First-principles data

With GGA-PBEsol, we obtain for Li<sub>3</sub>Al<sub>2</sub>Bi<sub>2</sub> (C2/m, monoclinic) a ⟨d<sub>NN</sub>⟩ (Al site, 5-fold coordination) of 2.795 Å.